SrFeTeO6 (P-31c)
functional: r2SCAN+U
mean Bader charge (Sr): 1.72 e
mean Bader charge (Fe): 1.98 e
mean Bader charge (Te): 3.42 e
mean Bader charge (O): -1.19 e

La₂ScZn₃ (P6₃/mmc)
functional: r2SCAN
mean Bader charge (La): 0.97 e
mean Bader charge (Sc): 1.18 e
mean Bader charge (Zn): -1.04 e

Hf₂Ti₄C₃P₃ (C2/c)
functional: r2SCAN
mean Bader charge (Hf): 1.90 e
mean Bader charge (Ti): 1.65 e
mean Bader charge (C): -2.03 e
mean Bader charge (P): -1.43 e

Zr3Pd4Zn2 (C2/m)
functional: r2SCAN
mean Bader charge (Zr): 1.66 e
mean Bader charge (Pd): -1.19 e
mean Bader charge (Zn): -0.12 e

MoPd6Ga (P4/mmm)
functional: r2SCAN
mean Bader charge (Mo): 1.06 e
mean Bader charge (Pd): -0.28 e
mean Bader charge (Ga): 0.64 e

K₂Cd(SeO₃)₂ (R3̄m)
functional: r2SCAN
mean Bader charge (K): 0.88 e
mean Bader charge (Cd): 1.36 e
mean Bader charge (Se): 1.97 e
mean Bader charge (O): -1.17 e

ScFeGe (Pnma)
functional: r2SCAN
mean Bader charge (Sc): 1.53 e
mean Bader charge (Fe): -0.06 e
mean Bader charge (Ge): -1.47 e

C6H5O7PSSn2 (P-1)
functional: r2SCAN+rVV10
mean Bader charge (Sn): 1.52 e
mean Bader charge (H): 0.20 e
mean Bader charge (C): -0.16 e
mean Bader charge (P): 3.68 e
mean Bader charge (O): -1.45 e
mean Bader charge (S): 3.37 e

TlBaPS₄ (P2₁/m)
functional: r2SCAN+rVV10
mean Bader charge (Tl): 0.67 e
mean Bader charge (Ba): 1.50 e
mean Bader charge (P): 1.58 e
mean Bader charge (S): -0.94 e

MnPt₂Al₈ (Immm)
functional: r2SCAN
mean Bader charge (Mn): -0.74 e
mean Bader charge (Pt): -4.39 e
mean Bader charge (Al): 1.19 e

SrAl2Sn2 (P-3m1)
functional: r2SCAN
mean Bader charge (Sr): 1.39 e
mean Bader charge (Al): 1.29 e
mean Bader charge (Sn): -1.98 e

La2Pd3CuZn4 (P-4m2)
functional: r2SCAN
mean Bader charge (La): 1.59 e
mean Bader charge (Pd): -0.98 e
mean Bader charge (Cu): -0.38 e
mean Bader charge (Zn): 0.03 e

Sc₂Ir₅Sn (Pbam)
functional: r2SCAN
mean Bader charge (Sc): 1.63 e
mean Bader charge (Ir): -0.77 e
mean Bader charge (Sn): 0.61 e

K₃Na₃GeI₈ (R3̄m)
functional: r2SCAN+rVV10
mean Bader charge (K): 0.82 e
mean Bader charge (Na): 0.87 e
mean Bader charge (Ge): 0.79 e
mean Bader charge (I): -0.73 e

Ba₂Pd₃AuSn₄ (P4̄m2)
functional: r2SCAN
mean Bader charge (Ba): 1.29 e
mean Bader charge (Pd): -0.82 e
mean Bader charge (Au): -0.90 e
mean Bader charge (Sn): 0.20 e

WP₄O₁₂ (C2/c)
functional: r2SCAN+U
mean Bader charge (W): 2.72 e
mean Bader charge (P): 3.89 e
mean Bader charge (O): -1.52 e